Calculated properties

bilayer of α-In2Se3 (fourfold side up) on α-In2Se3 (fourfold side down) in AbBcA BcAaB stacking, stacking listed bottom to top, anions in uppercase | DFT (LDA) (remark: not checked against measurements) | valence band maximum with respect to the top-surface vacuum level: -5.062 eV | EC − E_vac,top: -4.648 eV
a-Si₃N₄ with 4.3 NH₂/nm² and 4.3 NH/nm², reaction [C2H2N3]* + MoCl5 → Cl* + [C2H2N3]MoCl4 at a full inhibitor layer of 1,2,4-triazole (bound by triazole + NH2* → C2H2N3* + NH3; 3.4 per nm²), cell footprint 1.16 nm² | HSE06-D3(BJ)//r2SCAN+rVV10 (remark: not checked against measurements; its edge-sharing tetrahedra may be unusually reactive; one patch of a glass that a learned potential made; the slab has a lower form) | reaction energy from the separated reactants to the adsorbed products: -0.71 eV | ΔEr for non-interacting reactants going to non-interacting products: 0.23 eV